Sn3S2Se4 (P3m1, trigonal)
functional: mBEEF
calculated energy band gap: 1.06 eV

MnCaAsH (P4/nmm, tetragonal), at 5 GPa
functional: HSE06
calculated energy band gap: 0.00 eV